Calculated properties

formula & symmetry & case & theory & remark & electron effective mass [electron masses] & experiment \\
\hline
PdCaO$_3$ & No. 186 & - & PBEsol & doubtful & 3.38 & - \\
CuSrSCl & No. 129 & - & PBEsol & - & 0.40 & - \\
Ti$_2$ZrSrO$_7$ & No. 5 & at the lattice parameters of CaZrTi$_2$O$_7$ & PBEsol & doubtful & 2.48 & - \\
YSO & No. 1 & - & HSE06 & - & 0.92 & - \\
Be$_2$Hg$_2$MgTe$_5$ & No. 160 & at 3 GPa & PBEsol & - & 0.09 & - \\
AsCl$_5$ & No. 12 & at 1.5 GPa & r2SCAN+D3(BJ) & - & 0.47 & - \\
AgCs$_5$As$_2$ & No. 166 & - & WC & - & 0.20 & - \\
Ag$_2$LiPSe$_4$ & No. 82 & - & r2SCAN & - & 0.21 & - \\
C$_3$H$_9$ClSn & No. 11 & at 2 GPa & r2SCAN+D3(BJ) & doubtful & 1.61 & - \\
SnZrSi$_2$O$_8$ & No. 82 & - & LDA & - & 0.49 & - \\
Ge$_2$HfCl$_7$F & No. 8 & - & LDA & doubtful & 0.65 & - \\
chalcopyrite AlCuSe$_2$ & - & +3% (100) biaxial strain & MS-B86bl & - & 0.13 & - \\
BaSr3O3 & Imm2 & +0.5% biaxial strain in the (001) plane & PBEsol+D3(BJ) & doubtful: the gap is so narrow that the bands may be inverted & 0.24 & - \\
C12H12CrO6 & R3 & at 1.5 GPa & r2SCAN+D3(BJ) & doubtful: two programs disagree under rVV10 & 4.09 & - \\
thortveitite-type Mg$_2$As$_2$O$_7$ & - & - & PBEsol & - & 0.40 & - \\
SO$_2$ & No. 41 & - & LDA & - & 2.52 & - \\
SnCdPb$_2$Se$_4$ & No. 156 & - & r2SCAN & - & 0.42 & - \\
CaC$_2$ & No. 139 & +1.5% (001) biaxial strain & optB88-vdW & - & 0.46 & - \\
SiC & No. 156 & +1% (11$\bar{2}$0) biaxial strain & PBEsol & - & 0.35 & unstrained SiC (phase not stated): electron mass = 0.6 m_e (mean value) \\
CdI2-type SiS$_2$ & No. 164 & shear strain of +2.25% between the [0001] and [11$\bar{2}$0] directions & HSE06+D3 & doubtful & 0.38 & - \\
GaBN2 & P3m1 & +2% biaxial strain in the (0001) plane & WC & - & 0.35 & - \\
AlInS$_2$Se & No. 36 & - & r2SCAN+D3(BJ) & - & 0.30 & - \\
2H-WTe2 & P63/mmc & at 2 GPa & LDA & - & 0.35 & - \\
Bi$_3$SbV$_4$O$_{16}$ & No. 3 & -0.8% (100) biaxial strain & PBEsol & - & 1.38 & - \\
Zn$_7$S$_2$Te$_5$ & No. 160 & - & r2SCAN & - & 0.17 & - \\
Mg$_2$Cd$_5$S$_6$Se & No. 160 & - & PBEsol & - & 0.15 & - \\
tetragonal CHN & - & at 2 GPa & r2SCAN+D4 & - & 1.35 & - \\
Mg$_3$P$_2$O$_8$ & No. 64 & - & MS-PBEl & - & 0.44 & - \\
C$_4$H$_5$IN$_2$O & No. 2 & at 4 GPa & HSE06+D3(BJ) & doubtful & 1.78 & - \\
SbCl5 & P21/c & at 4 GPa & vdW-DF3-opt2 & - & 2.02 & - \\
CdZn$_2$Pb$_3$S$_3$Se$_3$ & No. 8 & - & mBJ & - & 1.29 & - \\
ordered CdSe$_{0.2}$Te$_{0.8}$ & No. 82 & - & PBEsol & - & 0.05 & - \\